Computed values

With ωB97X-D3(BJ), we obtain for the transition state of the gas-phase protolysis TiBr4 + HI → TiBr3I + HBr (singlet path) an imaginary frequency ν‡ (absolute value) of 549 1/cm and a sum of Hirshfeld charges on the atoms of the first reactant of -0.07 e. Calculations on the transition state of the gas-phase oxidative addition RhCl(PF3)2 + Si2H6 → Rh(SiH3)2Cl(PF3)2 (singlet path) with ωB97X-D3(BJ) yield an imaginary frequency ν‡ (absolute value) of 160 1/cm, a r_Rh–H (extra reactant–reactant bond) of 1.93 angstrom, a Mayer bond order of the additional Rh–H bond between the two reactants of 0.25 and a sum of Hirshfeld charges on the atoms of the first reactant of -0.01 e.